DFT results

With GGA-PBEsol, we obtain for cubic AlTi2O4 (space group Fd-3m) (at 9 GPa) a cell length a of 8.168 Å, a ρ_calc of 4.552 g/cm^3 and an average nearest-neighbor distance ⟨d_NN⟩ of 1.832 Å.
Calculations on ScPb2PS6 (space group Fm-3m) (at 8 GPa) with GGA-PBEsol yield a cell length a of 9.088 Å, a ρ_calc of 6.041 g/cm^3, an average nearest-neighbor distance ⟨d_NN⟩ of 2.393 Å, a minimum first-shell coordination distance d_min of Sc of 2.385 Å, a longest Sc bond length in the first coordination shell of 2.385 Å and a dilatation ΔV/V of -8.376 %.